At the PBEsol on r²SCAN geometries level, Ni impurity in OsAl (Pm-3m) (chemical-potential range limited by precipitation of the pure elements or by vacancies forming spontaneously, without other compounds as competing phases) (remark: the same calculation in r2SCAN missed its lab check; this route is in doubt) shows an activation energy for Os-vacancy-mediated diffusion at equilibrium under Os-rich conditions, referenced to the most stable site of 4.36 eV, a Q (V_Al mechanism, equilibrium, Os-rich, from the most stable site) of 7.30 eV, a Q (V_Os mechanism, equilibrium, Al-rich, from the most stable site) of 3.66 eV and an activation energy for Al-vacancy-mediated diffusion at equilibrium under Al-rich conditions, referenced to the most stable site of 9.42 eV.